Computed values

According to r2SCAN+rVV10, the (010) surface of AgHg2InSe4 (Cm) has a surface energy σ of 0.34 J m-2.

At the DFT (r2SCAN) level, alpha-Mg3N2 shows a r2SCAN-calculated ε_inf of 4.87.

At the r2SCAN+U level, monoclinic HfVO4 (C2/m) shows an E_f of -3.13 eV/atom.

At the r2SCAN, at 300 K with vibrations level, triclinic Li6V2O7 (P-1) shows a vibrationally corrected r²SCAN volume at 300 K of 9.10 Å³/atom.